Computed values

At the HSE06 level, S substituting for P in c-BP (in the q = +1 charge state) shows a S-B bond length (4 nearest B atoms) of 1.97 Å and a k_stretch(S–B) for the 4 nearest B atoms of 5.4 eV/Å². At the PBEsol level, S substituting for N in BN in F-43m (in the q = +1 charge state) shows a S-B bond length (4 nearest B atoms) of 1.78 Å and a k_stretch(S–B) for the 4 nearest B atoms of 17.6 eV/Å².